Computed values

Formula	Symmetry	Case	Method	Remark	E_vac − E_CBM [eV]	measured
WSSe	-	neutral S-on-Se antisite in a sheet, 36-atom cell	rSCAN	doubtful	4.07	-
SnPb2S3	Immm	(100) surface, 8.3 Å film	PBEsol	-	3.48	-
HfZrO4	Pmmn	(010) surface, 3.6 Å film	PBE	-	2.48	-
low quartz (SiO2)	-	(0001) slab, t_film = 11.0 Å	HSE06@PBE	-	4.22	SiO2 (phase not stated): electron affinity = 0.9 eV